Computed values

- wurtzite Al0.67Sc0.33N(0001) capacitor with B-terminated TiB2(0001) electrodes under short-circuit boundary conditions, 8 cation layers, cation-ordered alloy with the minority species in zigzag chains, AlB2-structured TiB2 strained into lattice match with the film, sharp-interface monodomain model: r2SCAN+rVV10 (remark: not checked against measurements; the electrode is strained by up to 6.8%; an electrode reconstructed) out-of-plane zero-field polarization of the structure in the film's middle (counted from the layered hexagonal structure) 114.4 μC/cm², electric displacement field in the film's middle 118.6 μC/cm², out-of-plane strain in the film's middle (relative to the bulk at the same in-plane lattice) 1.0 %
- spinel CuRh2S4, at the r2SCAN equilibrium geometry: r2SCAN + Boltzmann transport with a constant mean free path (remark: this method missed its lab check; the mean Hall coefficient's sign depends on the scattering that is assumed; the bands' parts of the mean Hall coefficient nearly cancel, so unequal scattering could change even its sign) ordinary weak-field Hall coefficient at 295 K (negative if electron-like) 0.815 ×10⁻¹⁰ m³/C
- Σ9 (11 11 -1)/(-1-11) asymmetric tilt CSL boundary about the [1-10] axis in fcc Al: r2SCAN (remark: this method missed its lab check) grain boundary energy 0.612 J/m², excess volume per area 0.43 Å
- adsorbed AlClI2 on Al/Sc-terminated Al3Sc(111): optB88-vdW//rev-vdW-DF2 (remark: the same calculation in rev-vdW-DF2 missed its lab check) adsorption energy (negative if bound) -2.35 eV, formation energy (against Al(s), HCl(g), HI(g) and H2(g)) -5.40 eV
- aqueous species Zn(C3H4N2)(OH)(H2O)3⁺, trigonal bipyramidal, singlet, ligand bound by 1 ring N, protonated at ring N; ligand, in any protonation state: imidazole: B3LYP-D4/C-PCM with no outer waters O-H bond length of the most positive H 0.971 Å, zero-point energy 415.2 kJ/mol, coordination number of Zn 5
- rock salt ZnO with uncompensated vacancies on 4.17% of the O sites, unstrained Zn48O46 supercell: LDA (remark: not checked against measurements) lattice constant a 4.207 Å
- amorphous In-Ga-Zn oxide (In:Ga:Zn = 4:1:1), In atom (bonded to 4 O and 1 H; to 5 O without the defect; 1.82 Å from the defect) at interstitial H (charge -1; as H on metal; nearest metals Zn at 1.6 Å, In at 1.8 Å, In at 3.0 Å, Ga at 3.2 Å and In at 3.2 Å): HSE06 on r2SCAN geometries (remark: such values missed their lab check, which had only other elements; a learned potential made the glass; usually not the lowest form at this charge) quadrupole coupling C_Q of ¹¹⁵In -367 MHz
- HfO2 (P42/nmc), interstitial Ni, in the growth that favours it most, with chemical potentials relative to the elements of 0 eV for Ni: r2SCAN with HSE06 band edges (remark: a lower state may be missing; not checked against measurements) formation energy with Fermi level at valence band top (charge -2) 14.38 eV, formation energy with Fermi level in mid gap 2.71 eV
- wurtzite AlN (P63mc), interstitial H, charge +1, no free-carrier scattering, 1e20 defects/cm³: PBEsol (partly with r2SCAN force constants) + T-matrix and Boltzmann transport (remark: the same calculation in r2SCAN missed its lab check on dopants that give free carriers; the defect's scattering is probably a little low; rough, as an atom is too loosely held to be harmonic) mean phonon-defect scattering rate (2 THz) 380 ns⁻¹, mean phonon-defect scattering rate (3 THz) 74 ns⁻¹, mean phonon-defect scattering rate (4 THz) 51 ns⁻¹, mean phonon-defect scattering rate (6 THz) 50 ns⁻¹, mean phonon-defect scattering rate (8 THz) 100 ns⁻¹, mean phonon-defect scattering rate (12 THz) 140 ns⁻¹
- F_O in amorphous In-Ga-Zn-O (In:Ga:Zn = 2:2:1), charge state +1, fluoride ion, F–In bond lengths 2.16, 2.26 and 2.40 Å: r2SCAN (remark: a learned potential made the glass) highest harmonic wavenumber of the defect's atoms, with the host held 362 cm-1, Bader charge of that F -0.79 e
- bare ruthenium(0001), reaction HfCp(NMe2)3 → C11H22HfN3* + H* (by C-H scission; HfCp(NMe2)3 = (cyclopentadienyl)tris(dimethylamido)hafnium) at a full inhibitor layer of ethanol (bound by EtOH → C2H5O* + ½ H2; 5.7 per nm²), less one molecule per cell,, slab cell with a surface area of 1.57 nm²: optB88-vdW//r2SCAN+rVV10 (remark: not checked against measurements; the inhibitors move aside, over an unknown barrier) reaction energy (from the separated reactants to the adsorbed products) 0.06 eV
- B/P co-doped amorphous silica (3 B and 2 P per 14 Si, Si28B6P4O75 supercell), one Ne atom: transition-state theory on rev-vdW-DF2 on r2SCAN+rVV10 geometries (remark: not checked against measurements; the glass is a bond-switching model; uncertain by an order of magnitude or more; a real film may be far more permeable; in some cells the top is approximate, as no saddle converged) log10 of the permeability in mol/(m s Pa) (dilute gas, 25 °C, median over 5 cells) -20.1, log10 of the permeability in mol/(m s Pa) (dilute gas, 200 °C, median over 5 cells) -17.6, log10 of the permeability in mol/(m s Pa) (dilute gas, 400 °C, median over 5 cells) -16.3, log10 of the permeability in mol/(m s Pa) (dilute gas, 900 °C, median over 5 cells) -15.0
- a-InGaZnO (In:Ga:Zn = 3:1:1), In atom (bonded to 4 O at 2.02 to 2.11 Å), no defects, quench #3: HSE06 on r2SCAN geometries (remark: such values missed their lab check, which had only other elements; a learned potential made the glass) quadrupole coupling C_Q of ¹¹⁵In 235 MHz
- amorphous organosilicate dielectric (SiCOH) containing one -CH3 group per silicon atom (simulated as Si22C22O33H66), reaction Si-CH3 + HF → Si-F + CH4 of one molecule with one Si-CH3 bond, for one 1.85 Å Si–C bond selected for low product energy, attacked Si coordinated by 3 O and 1 C, leaving C by 3 H and 1 Si, at 110°, 110° and 113° to the breaking bond: r2SCAN+rVV10 (remark: the glass is a bond-switching model) zero-point correction to the energy of the molecule beside the bond before it reacts (relative to the free gas and the empty glass) 0.08 eV, zero-point correction to the transition-state energy (relative to the free gas and the empty glass) -0.01 eV, zero-point correction to the reaction energy (from the free gas and the empty glass, with the by-product removed to the gas) 0.03 eV
- gas-phase reaction HfCp2Cl2 + B(OH)(OSiH3)2 → Hf(OB(OSiH3)2)CpCl2 + CpH, second reactant: a molecular model of boron's hydroxyl; surface modeled: silica: ωB97M-V//ωB97X-D3(BJ) (remark: not checked against measurements) reaction enthalpy at 298 K -1.7 kJ/mol, Gibbs energy of reaction at 100 °C and 1 bar -8.7 kJ/mol, Gibbs energy of reaction at 200 °C and 1 bar -9.3 kJ/mol, Gibbs energy of reaction at 300 °C and 1 bar -9.7 kJ/mol, Gibbs energy of reaction at 400 °C and 1 bar -9.8 kJ/mol
- CH2NH2(a) → CH2NH(a) + H(a) on the Mo(321) facet: harmonic transition-state theory on RPBE//rev-vdW-DF2 log10 of the forward rate constant in s⁻¹ (200 °C) 1.2, log10 of the forward rate constant in s⁻¹ (300 °C) 3.1, log10 of the forward rate constant in s⁻¹ (400 °C) 4.5, log10 of the backward rate constant in s⁻¹ (300 °C, per site at unit coverages) -2.7